First-principles data

r2SCAN+rVV10 shifted to the HSE06 gap gives HgCdBr4 [P-4m2] a n<sub>o</sub>(589 nm) of 2.09 and a refractive index at 589 nm for light polarized along c of 2.12.

DFT (r2SCAN) gives Cr<sub>4</sub>GeS<sub>8</sub> [F-43m] a calculated E<sub>g</sub>^dir of 0.52 eV.